TiRhAlO5 (space group P2/c), spin-unpolarized | r2SCAN+U | calculated minimum direct band gap: 1.41 eV
NbOsMg2K4O6F6 (space group I4/mmm) | HSE06 hybrid DFT | calculated minimum direct band gap: 2.02 eV
Zr2CuN3 (space group P2_1/m) | r2SCAN meta-GGA | average volume per atom: 12.4 Å³/atom
RhAs4 (space group P2_1/m) | r2SCAN+rVV10 | magnetic moment: 0.00 μB/atom